crystal; symmetry; system; functional; remark; result
amorphous In-Ga oxide (In:Ga = 1:2); -; "Ga atom (with a share of the trapped electrons; neighbours O at 1.89, 1.90 and 1.90 Å; nearest metal In at 2.70 Å; 1.47 Å from the defect) at an O vacancy (charge 0; the missing O was bonded to 1 In and 2 Ga; nearest metals Ga at 1.5 Å, In at 1.5 Å, Ga at 2.5 Å, Ga at 3.3 Å and In at 3.4 Å)"; r2SCAN ΔSCF; "not checked against measurements; a learned potential made the glass"; Ga 2p BE shift vs. mean Ga BE of the defect-free film -0.61 eV
Ti2AlN; P6_3/mmc; vacancy-mediated migration of Li, Al-site substitutional–vacancy pair, vacancy also on the Al site; r2SCAN; not checked against measurements; solute–vacancy binding energy (positive = attractive) -0.05 eV
Ag; Fm-3m; V migration by the vacancy mechanism, path: the lowest for long-range travel, on Ag's site, paired with a vacancy of Ag; PBEsol; "a rival form or path lies close; this method missed its lab check"; "volume of migration, defined as +∂Em/∂p 2.5 Å³; strain derivative of the migration barrier for biaxial strain in the (111) plane (tensile positive), minimum over orientations -31 meV/%; strain derivative of the migration barrier for biaxial strain in the (111) plane (tensile positive), maximum over orientations -12 meV/%; min. dE_m/dε over orientations (uniaxial stress ∥ [100], tensile ε > 0) -63 meV/%; (∂Em/∂ε)_max over orientations, uniaxial stress along [100], tension positive 27 meV/%"
zircon-type ZrSiO4; -; Mo_i migration, path: the lowest for long-range travel along one line, charge +2; HSE06; "the supercell may bias an open shell's anisotropy; not checked against measurements"; "dE_m/dε for in-plane biaxial strain, (001) plane (ε > 0 in tension) -143 meV/%; min. dE_m/dε over orientations (uniaxial stress ∥ [100], tensile ε > 0) -79 meV/%; (∂Em/∂ε)_max over orientations, uniaxial stress along [100], tension positive -58 meV/%"
Si(100)-2×1 saturated with one NH2 and one H per dimer (NH2 groups aligned on one side of the row); -; "band of the rock of CH3 bonded to C (mixed with the C-C stretch of CH3 bonded to C; the higher in wavenumber of 2 such; 2 modes per cell) at the reacting site after the step N-H* + Hf(NEtMe)4 → N-Hf(NEtMe)3* + HNEtMe, A_cell = 1.2 nm²"; rev-vdW-DF2; the product may have lower forms; intensity-weighted mean harmonic frequency 1038 cm-1
the reaction Cu(P(CH3)3)(acac)* + O* → Cu(P(CH3)3)* + CH3C(O)2CHC(CH3)O* on Cu(111); -; acac: acetylacetonate; rev-vdW-DF2; "this method missed its lab check; the saddle is only one stage's, and another may be higher; DFT didn't follow the whole path"; transition-state energy relative to the separately adsorbed reactants 0.78 eV
cubic Y2O3; Ia-3; Al on Y's site next to interstitial O, charge +1, spin 1/2, on the Y site with 6 O at a mean 2.28 Å, about C1 symmetry, nucleus: Y with 7 O at 2.23 to 2.51 Å, 2.25 Å from the atom with the most spin; HSE06; "this charge is never the stable one; the isotropic part lacks core polarization"; "⁸⁹Y isotropic hyperfine coupling constant 6.00 MHz; anisotropic ⁸⁹Y hyperfine parameter b (A∥ = a + 2b) 0.26 MHz"
TaF5* dissociation to TaF4* + F* on the (110) face of Al-terminated Al3Ta carrying 3.6 CH3CH(CH2)CH3 per nm²; -; lateral cell area: 1.4 nm²; harmonic transition-state theory on rev-vdW-DF2; "this method missed its lab check on clean surfaces' barriers; the layer rearranges into a higher form than its reference, and a lower one may exist; an adsorbed state may be short-lived; may be too fast, as any rise to the separated fragments isn't counted"; "log10(k1/s⁻¹), forward step, T = 200 °C 11.8; log10(k1/s⁻¹), forward step, T = 300 °C 12.0; log10(k1/s⁻¹), forward step, T = 400 °C 12.1"
the reaction (CH3)2NNH2* → N(CH3)2* + NH2* on Mo(110) precovered with 4.5 N(CH3)2 per nm²; -; 1.12 nm² cell; harmonic transition-state theory on r2SCAN+rVV10//rev-vdW-DF2; "the same calculation in rev-vdW-DF2 missed its lab check on clean surfaces' barriers; the layer rearranges into a higher form than its reference, and a lower one may exist; only an estimate, as no saddle converged; may be too fast, as any rise to the separated fragments isn't counted"; "log10(k1/s⁻¹), forward step, T = 200 °C 7.5; log10(k1/s⁻¹), forward step, T = 300 °C 8.7; log10(k1/s⁻¹), forward step, T = 400 °C 9.5"
Si at the Σ5 symmetric tilt grain boundary with [001] tilt axis and (310) GB plane in bcc Ta; -; on the most open Ta site of the GB, 1 solute/1.04 nm²; r2SCAN; this method missed its lab check; solute segregation energy, referenced to a substitutional site in bulk Ta (negative values favour segregation) 0.94 eV
RhAl; Pm-3m; substitutional Cd impurity at the Rh site; PBEsol on r2SCAN geometries; "not checked against measurements; may not be converged with the cell's size"; defect formation energy of dissolved Cd, chemical potentials fixed by bulk Cd and bulk Rh 3.66 eV
reaction AlH3(N(CH3)3)* → AlH3* + N(CH3)3* on Al-terminated Al3Ti(110) precovered with 3.6 N(CH3)2 per nm²; -; lateral cell area: 1.4 nm²; harmonic transition-state theory on rev-vdW-DF2; "this method missed its lab check on clean surfaces' barriers; getting through the layer probably has a higher barrier; no saddle, as the path falls straight to the products; may be too fast, as any rise to the separated fragments isn't counted"; log10 of the reactive uptake coefficient at 300 °C, excluding site blocking by the layer -0.4
wurtzite AlN; -; defect pair of a substitutional Ti impurity at the Al site and a substitutional Hf impurity at the Al site, minimum-energy configuration at every charge state; DD-r2SCAN; not checked against measurements; "relaxation volume of the defect with charge +1, electron chemical potential at the VBM 12.2 Å³; relaxation volume of the defect with charge +1, electron chemical potential at the CBM 19.2 Å³; sensitivity of the defect formation energy to biaxial tensile strain in the (001) plane, charge state +1, electron chemical potential at the VBM -288 meV/%; lowest slope of formation energy vs. tensile strain among defect orientations, uniaxial stress along [100], charge +1, Fermi level at the valence band maximum -118 meV/%; maximum strain derivative of the defect formation energy over orientations, uniaxial tension along [100], charge state +1, Fermi level at the VBM -95 meV/%"
amorphous hydrogenated carbon (a-C:H) containing 36 at.% hydrogen (C96H54 model); -; reaction C=C + NH3 → C(NH2)-CH of one molecule with one C=C bond, at one 1.34 Å bond picked as typical, with the attacked C bonded to 1 H and 2 C, and the double bond's other C to 3 C at angles of 117° and 126° to the bond; transition-state theory on r2SCAN+rVV10; "not checked against measurements; the glass is a bond-switching model; no tunnelling or back reaction"; "log10 of the pre-exponential factor in s⁻¹ at 25 °C, including the zero-point contribution 14.0; log₁₀ of the elementary-step rate constant in s⁻¹ once the molecule has reached the bond, at 400 °C -6.6; log10 of the reaction rate per bond in s⁻¹ at 400 °C, in equilibrium with the gas at 1 bar -19.6; log10 of the pre-exponential factor in s⁻¹ at 400 °C, including the zero-point contribution 13.0; log₁₀ of the elementary-step rate constant in s⁻¹ once the molecule has reached the bond, at 900 °C 1.4; log10 of the reaction rate per bond in s⁻¹ at 900 °C, in equilibrium with the gas at 1 bar -9.1"
Ru; P6_3/mmc; vacancy-mediated migration of Ir, Ru-site substitutional–vacancy pair, vacancy also on the Ru site; optB86b-vdW on r2SCAN geometries; not checked against measurements; "Em in the (001) plane 2.50 eV; Em (3D), upper bound 2.59 eV; energy of the highest solute–vacancy exchange transition state above the lowest-energy solute–vacancy pair 2.50 eV; solute–vacancy binding energy (positive = attractive) 0.10 eV"
amorphous oxide with a metal composition of In:Ga:Zn = 2:1:3; -; "O atom (bonded to 2 In and 2 Zn; to 2 In and 1 Zn without the defect; 2.73 Å from the defect) at interstitial H (charge -1; as a hydroxyl; nearest metals Zn at 2.6 Å, Zn at 2.6 Å, In at 2.6 Å, In at 2.8 Å and In at 2.8 Å)"; HSE06 on r2SCAN geometries; "such values missed their lab check; a learned potential made the glass; it may ionize in a larger cell; metals trap two of the electrons, and in HSE06 such forms are almost never as stable as charge +1; includes a lasting rearrangement of the glass"; C_Q(¹⁷O) -2.93 MHz
clean RuAl(110); -; ordered monolayer of the carboxylic acid C12H24O3 (R-COOH → RCOO* + ½ H2, R = 11-hydroxyundecyl), 5.32 × 10¹⁴ molecules/cm², 2 per cell; optB88-vdW on rev-vdW-DF2 geometries; "not checked against measurements; r2SCAN+rVV10's magnetism here may be an artefact; noisy by about 0.05 eV"; bare-substrate work function 4.91 eV
amorphous oxide with a metal composition of In:Ga:Zn = 3:2:1; -; O atom (bonded to 2 In and 1 Ga at 1.93 to 2.16 Å), quenched structure 4, no defects; r2SCAN with semicore states; "such values missed their lab check; a learned potential made the glass; the sign means little, as η is near 1"; C_Q(¹⁷O) 3.84 MHz
am-Ga2O3; -; "O atom (bonded to 3 Ga; 2.83 Å from the defect) at an O vacancy holding one H (charge +1; as H on metal; the missing O was bonded to 3 Ga; nearest metals Ga at 1.8 Å, Ga at 2.1 Å, Ga at 2.4 Å, Ga at 3.2 Å and Ga at 3.5 Å)"; r2SCAN; "not checked against measurements; a learned potential made the glass; without the cell's charged background, about 0.2 eV higher per unit of positive charge; with the core hole its sign may differ"; "initial-state O 1s core-level shift (CLS) from the mean O binding energy in the defect-free film 0.47 eV; initial-state O 1s core-level binding energy shift relative to the same atom in the defect-free structure -0.21 eV"
amorphous In-Ga oxide (In:Ga = 1:5); -; "Ga atom (bonded to 4 O; 3.68 Å from the defect) at an O vacancy holding one H (charge -1; as H on metal; the missing O was bonded to 1 In and 2 Ga; nearest metals Ga at 1.6 Å, Ga at 2.0 Å, In at 2.2 Å, Ga at 3.3 Å and Ga at 3.3 Å)"; r2SCAN; "such values missed their lab check; a learned potential made the glass; metals trap two of the electrons, and in HSE06 such forms are almost never as stable as charge +1"; "⁷¹Ga NMR quadrupolar coupling parameter C_Q 21.9 MHz; η (EFG) 0.86"
HfZrO4; Pc; defect pair of a substitutional N impurity at the O site and a substitutional Ga impurity at the Hf site, polar orthorhombic phase, Hf and Zr in alternate (001) planes, charge +1, spin 1/2, on the O site with 2 Hf and 1 Zr at a mean 2.11 Å, about C1 symmetry, nucleus: O with 1 N at 1.38 Å, 1 Hf at 2.14 Å and 1 Zr at 2.31 Å, 1.38 Å from the atom with the most spin; r2SCAN on HSE06 geometries; in a test radical the isotropic part was over 25% off the all-electron value; "isotropic ¹⁷O hyperfine constant A_iso -21.0 MHz; ¹⁷O anisotropic hfi parameter (A∥ − a)/2 -22.2 MHz"
ZrN; Fm-3m; random substitution of nitrogen by sulfur, 12.0 defects per 100 lattice sites, i.e. 24% of the N sublattice, static lattice, directionally averaged; PBEsol + Kubo-Greenwood; -; "ρ_res 46.7 μΩ cm; concentration-normalised residual resistivity of the defects 3.9 μΩ cm per % of sites"
rupture of the Si–N linkage of SiF3-N(SiH3)2, a molecular model of silicon nitride, by HF together with acetic acid in aqueous medium; -; extra explicit H2O: 3, etchant: 1 mol/L, preassociated, mechanism: associative; r2SCAN-D4/SMD//B3LYP-D4; "this method missed its lab check; another of the molecules may react from a side branch more easily; ωB97M-V's Si-N barriers are far below those from measured etch rates"; "ΔG‡(25 °C, largest rise from reactants or any earlier minimum) 26.4 kJ mol⁻¹; log10 k (Eyring, per bond, k in s⁻¹, 25 °C, 1 M preassociated etchant) 8.2"
wurtzite GaN; P63mc; In on Ga's site next to interstitial F, charge 0, spin 1/2, about C1 symmetry, nucleus: F with 2 Ga at 1.86 to 2.01 Å, part of the defect, 2.19 Å from the atom with the most spin; PBEsol on HSE06 geometries; "this charge is never the stable one; in a test radical the isotropic part was over 25% off the all-electron value"; "¹⁹F isotropic hyperfine interaction A_iso 204 MHz; ¹⁹F dipolar hyperfine coupling T (A∥ = A_iso + 2T) 154 MHz"
Ge(110) with a monolayer of H (one on each outermost Ge atom); -; etch step (*Ge)(*GeH)2GeH + NF2(g) → (*Ge)(*GeH)2Ge• + NHF2(g) (NF2• taking H), 1.36 nm² slab model; HSE06-D3(BJ)//r2SCAN+rVV10 with a ωB97M-V cluster correction; "r2SCAN+rVV10 missed its lab check on barriers; semilocal DFT tends to lower or remove radicals' barriers"; "ΔE‡ relative to the adsorbed reactants 0.50 eV; barrier height relative to the separated reactants 0.39 eV; reverse activation barrier with respect to the adsorbed final state 0.79 eV; overall energy barrier (largest increase from any state to a subsequent one, including desorption) 0.50 eV"
amorphous In-Ga-Zn oxide (In:Ga:Zn = 1:2:1); -; "O atom (bonded to 1 In, 1 Ga and 2 Zn; to 1 In, 1 Ga and 1 Zn without the defect; 3.91 Å from the defect) at an O vacancy holding two H (charge 0; as two H on metals; the missing O was bonded to 2 Ga and 1 Zn; nearest metals Ga at 1.7 Å, Zn at 2.6 Å, Ga at 2.6 Å, Ga at 3.1 Å and Ga at 3.1 Å)"; r2SCAN; "such values missed their lab check; a learned potential made the glass; includes a lasting rearrangement of the glass"; "C_Q(¹⁷O) 4.45 MHz; η (EFG) 0.51"
hydroxylated (101) face of α-cristobalite SiO2 with 4.9 OH nm⁻² present as single silanols; -; "band of the Si-O stretch of O bonded to Hf and Si (mixed with the Hf-O stretch of O bonded to Hf and Si; one mode per cell) at the reacting site before the step O-HfI3* + H2O → O-HfI2(OH)* + HI (earlier: HfI4 binds at O-H and loses I as HI), A_cell = 1.6 nm²"; r2SCAN+rVV10; -; "mean bond distance of the stretching bonds 1.622 angstrom; bond-projected interatomic force constant in Cartesian coordinates 22.3 eV/Å²; proportion of the band due to the named motion 52 %"
4H-SiC; P6_3mc; defect pair of a Si vacancy and C on the Si site, hk configuration on Si sites, total magnetic moment 3 μ_B for q = -1 and 2 μ_B for q = -2; HSE06; "the spin is unsure; such values missed their lab check"; "Franck–Condon relaxation energy in charge state -1 after a vertical transition from charge state -2 0.32 eV; Huang-Rhys parameter for charge state -1, from the relaxed geometry of charge state -2 4.4; effective phonon frequency ħΩ for charge state -1 in the -1/-2 configuration coordinate diagram 62 meV; Franck–Condon relaxation energy in charge state -2 after a vertical transition from charge state -1 0.31 eV; Huang-Rhys parameter for charge state -2, from the relaxed geometry of charge state -1 4.1; effective phonon frequency ħΩ for charge state -2 in the -1/-2 configuration coordinate diagram 66 meV"
orthorhombic Sb2Se3; Pnma; Be on Sb's site, on the 4c site with 6 Se neighbours at a mean 2.95 Å, with the pure elements as reservoirs; r2SCAN+rVV10 with HSE06 band edges; not checked against measurements; "formation energy with the Fermi level at midgap -0.23 eV; ground-state defect charge for EF − EV = Eg/2 -1 e"
CuAu-type InGaAs2; -; substitutional Ta impurity at the Ga site, chemically ordered alloy, most stable configuration at every charge state; HSE06; not checked against measurements; "change in charged-state formation energy at EF = VBM, q = +1, hydrostatic ΔV/V = -1.5% 48 meV; change in charged-state formation energy at EF = VBM, q = +1, hydrostatic ΔV/V = +1.5% -46 meV; ΔE_form (-2% biaxial strain, (001) plane, q = +1, EF at VBM) 184 meV; ΔE_form (+2% biaxial strain, (001) plane, q = +1, EF at VBM) -140 meV; change in defect formation energy at -1% strain under uniaxial stress along [100] of the tetragonal cell for charge state +1, Fermi level at the VBM 82 meV; change in defect formation energy at +1% strain under uniaxial stress along [100] of the tetragonal cell for charge state +1, Fermi level at the VBM -9 meV"
fluorinated wurtzite ZnO(10-10) with 11.9 F per nm²; -; "surface Zn atom (bonded to O and 2 F, and to 2 F of the adsorbate; 2.7 Å below the adsorbate-free surface's top heavy atom) beside reacted F2 (split into 2 × F (on Zn)), 0.75 nm⁻² coverage"; r2SCAN on r2SCAN+rVV10 geometries; "the surface is metastable, as it has a lower form; other products may be lower"; "Q_Bader of Zn (ground state) 1.43 e; atoms-in-molecules (AIM) charge on Zn with the core vacancy present and its charge counted 2.05 e"
monoclinic ZrO2; -; defect pair of a substitutional N impurity at the O site and a substitutional Ca impurity at the Zr site, charge +2, spin 1/2, on the O site with 3 Zr at a mean 2.09 Å, about C1 symmetry, nucleus: Zr with 7 O at 2.03 to 2.27 Å and 1 N at 2.58 Å, 2.58 Å from the atom with the most spin; DD-PBE0 on HSE06 geometries; the isotropic part lacks core polarization; Zr-91 spin-dipolar hyperfine constant A_dip (A∥ = A_iso + 2A_dip) -1.30 MHz